Calculated properties

[PET-OMat-S (machine-learned potential)] Mo2BGe (space group P63/mmc): elastic stiffness coefficient c44 = 149.9 GPa, VRH Poisson's ratio = 0.292, longitudinal sound velocity vl (polycrystalline) = 6.294 km s⁻¹, speed of sound (shear waves, polycrystal) = 3.412 km s⁻¹, ΘD (elastic) = 473.8 K
[PBEsol] CuGaAl (space group F-43m): elastic stiffness coefficient c44 = 58.70 GPa, orientationally averaged unscreened plasma frequency = 8.303 eV, ⟨ρλ⟩ (orientational average) = 9.039 10⁻¹⁶ Ω m², VRH Poisson's ratio = 0.296, longitudinal sound velocity vl (polycrystalline) = 5.360 km s⁻¹, speed of sound (shear waves, polycrystal) = 2.885 km s⁻¹
[PET-OMAD-S (machine-learned potential)] Cd3BeS2Se2 (space group R3m): elastic stiffness coefficient c44 = 16.45 GPa, VRH Poisson's ratio = 0.358, longitudinal sound velocity vl (polycrystalline) = 4.107 km s⁻¹, speed of sound (shear waves, polycrystal) = 1.933 km s⁻¹, ΘD (elastic) = 226.1 K
[MACE-MPA-0+D3(BJ) (machine-learned potential)] CaSrSb (space group I4/mmm): elastic stiffness coefficient c44 = 21.06 GPa, VRH Poisson's ratio = 0.209, longitudinal sound velocity vl (polycrystalline) = 4.082 km s⁻¹, speed of sound (shear waves, polycrystal) = 2.475 km s⁻¹, ΘD (elastic) = 253.3 K